We ran r2SCAN meta-GGA on Ni<sub>2</sub>FeP<sub>2</sub> (space group #12) and found that its energy of formation is -0.20 eV per atom.
We ran r2SCAN meta-GGA on Cr<sub>3</sub>Nb<sub>3</sub>C (space group #227) and found that its depth of absorption at 30.4 nm by TDDFT is 7.0 nm, its depth of absorption at 58.4 nm by TDDFT is 7.7 nm, its reflectance at 30.4 nm by TDDFT is 3.0 % and its reflectance at 58.4 nm by TDDFT is 22.3 %.
When Be<sub>2</sub>Hf (space group #191) is calculated with r2SCAN+rVV10, the energy of formation is -0.19 eV per atom.
We ran HSE06 hybrid DFT on rosiaite-type strontium metaantimonate and found that its energy of formation is -1.93 eV per atom.
We ran r2SCAN meta-GGA on InGaS2 (space group P63mc) and found that its energy of formation is -0.70 eV per atom.
We ran DD-r2SCANH with spin-orbit coupling on Zn<sub>2</sub>NBr (space group #33) and found that its excess of the least direct gap over the band gap by DD-r2SCANH is 0.00 eV.
We ran r2SCAN+rVV10 on GaNi<sub>2</sub>Zr<sub>2</sub>Sb (space group #115) and found that its net moment is 0.00 μB per atom.
When KCN (potassium cyanide) (space group #44) is calculated with r2SCAN meta-GGA, the static permittivity is 4.4. In the lab, KCN (Fm-3m) shows a static permittivity of 6.15 (298 K, at 2 MHz).
When Y8C3I9 (space group C2/m) is calculated with r2SCAN+rVV10, the density is 5.46 g/cm³, the energy above competing phases is 1 meV/atom, the cohesive energy is 4.83 eV/atom and the states at Fermi level is 0.28 per eV per atom.
We ran HSE06 hybrid DFT on LiGaBr4 (space group I-4) and found that its computed least direct gap is 4.89 eV.
When GaHfPt<sub>2</sub> (space group #139) is calculated with r2SCAN meta-GGA, the net moment is 0.00 μB per atom.
When SnRb<sub>2</sub>As<sub>2</sub> (space group #72) is calculated with G0W0 from r2SCAN (with r2SCAN's spin-orbit coupling added), the computed least direct gap by G0W0 with spin-orbit coupling is 2.20 eV and the computed excess of the least direct gap over the band gap by G0W0 with spin-orbit coupling is 0.26 eV.